Simulation summary

| formula | space group | system | method | remark | result |
|---|---|---|---|---|---|
| CaMgTaN3 | P21/m, No. 11 | - | BEEF-vdW | - | hole mass (harmonic mean over directions) 0.826 m_e |
| VH4O2I2 | C2/m, No. 12 | - | GGA-PBEsol | doubtful | hole mass (harmonic mean over directions) 7.404 m_e |
| Ca2TiSiSe2O12 | C2 | - | r²SCAN | doubtful | hole mass (harmonic mean over directions) 3.355 m_e |
| ZrHf2S6 | P-31m | - | LDA | - | hole mass (harmonic mean over directions) 0.769 m_e |
| SnSi3Se8 | C2, No. 5 | - | LDA | doubtful | hole mass (harmonic mean over directions) 0.598 m_e |
| Cd3ZnHgSeTe4 | Pm, No. 6 | - | AK13 | - | hole mass (harmonic mean over directions) 0.308 m_e |
| MgCd4Se2Te3 | R3m, No. 160 | - | BEEF-vdW | - | hole mass (harmonic mean over directions) 0.236 m_e |
| Hf3ZrS2Se6 | Pm, No. 6 | two-dimensional structure, 2L | rVV10 | - | hole mass (harmonic mean over directions) 0.198 m_e |
| Sr2SnI6 | C2/m | - | r2SCAN+D3(BJ) | - | hole mass (harmonic mean over directions) 1.061 m_e |
| Bi4Se4ICl3 | Pm | - | WC | - | hole mass (harmonic mean over directions) 1.737 m_e |
| ZrSe2 | P63mc, No. 186 | - | LDA (VWN) | - | hole mass (harmonic mean over directions) 0.244 m_e |
| 9R-BaGeO3 | - | - | GGA-PBEsol | - | hole mass (harmonic mean over directions) 1.727 m_e; shear modulus (Hill average) 69.64 GPa; Young's modulus (Hill average) 175.9 GPa; elastic constant C11 226.2 GPa; elastic constant C12 77.19 GPa; elastic constant C13 49.17 GPa |
| Na2BeGeSe4 | I-4 | - | HSE03 | - | hole mass (harmonic mean over directions) 0.519 m_e |
| Li2TiF6 | P-31m, No. 162 | - | LDA | - | hole mass (harmonic mean over directions) 1.969 m_e; shear modulus (Hill average) 50.28 GPa; Young's modulus (Hill average) 125.1 GPa; elastic constant C11 128.7 GPa; elastic constant C12 41.43 GPa; elastic constant C13 61.11 GPa |
| Mg4MnSTe4 | I-4, No. 82 | - | GGA-PBEsol | doubtful | hole mass (harmonic mean over directions) 0.511 m_e |
| Cd2HgS2Te | Imm2, No. 44 | - | MGGAC | doubtful | hole mass (harmonic mean over directions) 0.322 m_e |
| HgIn2PbBr4 | C2/m, No. 12 | - | r²SCAN | - | hole mass (harmonic mean over directions) 0.638 m_e; shear modulus (Hill average) 7.57 GPa; Young's modulus (Hill average) 19.69 GPa; Poisson's ratio (Hill average) 0.300; longitudinal speed of sound in a polycrystal 2.115 km/s; transverse speed of sound in a polycrystal 1.130 km/s |
| Mg2Ge2SbAs2P | C2 | - | LDA | - | hole mass (harmonic mean over directions) 0.147 m_e; energy of mixing from MgGeSbAs and MgGeAsP in the I212121 structure -1.296 meV/atom |
| Mg2Cu4SiGeS6Se2 | Cm, No. 8 | - | optB88-vdW | - | hole mass (harmonic mean over directions) 0.556 m_e |
| BaCaAl4O8 | Pm, No. 6 | - | BLYP | doubtful | hole mass (harmonic mean over directions) 2.768 m_e |
| CdMg4ZnO6 | Cm, No. 8 | - | r²SCAN | doubtful | hole mass (harmonic mean over directions) 2.380 m_e |
| CsNa2H3 | Immm | - | r²SCAN | - | hole mass (harmonic mean over directions) 1.104 m_e |
| SrCaGeO4 | Cmcm, No. 63 | - | r²SCAN | doubtful | hole mass (harmonic mean over directions) 1.337 m_e |
| Rb4K4Ag4As3P | Cm, No. 8 | - | GGA-PBEsol | doubtful | hole mass (harmonic mean over directions) 2.600 m_e |
| KLi2VO4 | I-42m, No. 121 | - | PBEsol+U | doubtful | hole mass (harmonic mean over directions) 2.872 m_e |
| NaBGeO4 | I-4 | - | vdW-DF-cx | doubtful | hole mass (harmonic mean over directions) 2.605 m_e |
| TaGaOCl4 | C2, No. 5 | - | GGA-PBEsol | - | hole mass (harmonic mean over directions) 0.758 m_e |
| Mg2Cd2Te3S | Cm, No. 8 | - | GGA-PBEsol | - | hole mass (harmonic mean over directions) 0.298 m_e; shear modulus (Hill average) 13.74 GPa; Young's modulus (Hill average) 37.21 GPa; highest zone-centre vibration of the computed cell 338.3 cm⁻¹; energy of mixing from MgCdTe2 and MgCdS2 in the Cm structure 22.32 meV/atom; Poisson's ratio (Hill average) 0.354 |
| Rb2KTaNb2O9 | P3m1, No. 156 | - | AM05 | - | hole mass (harmonic mean over directions) 1.606 m_e; energy of mixing from Rb2KNb3O9 and Rb2KTa3O9 in the P3m1 structure 2.185 meV/atom |
| CdHgTe2 | P21/c, No. 14 | two-dimensional structure, 3L | GAM | - | hole mass (harmonic mean over directions) 0.289 m_e |
| CsRbAuCl | R3m, No. 160 | - | r2SCAN+D3(BJ) | - | hole mass (harmonic mean over directions) 3.168 m_e |
| SrInAlTe4 | P4/nbm, No. 125 | - | GGA-PBEsol | - | hole mass (harmonic mean over directions) 0.542 m_e |